Calculated properties

VNb3O8 (space group #8)
functional: r²SCAN+U
total magnetic moment per atom: 0.25 μ_B/atom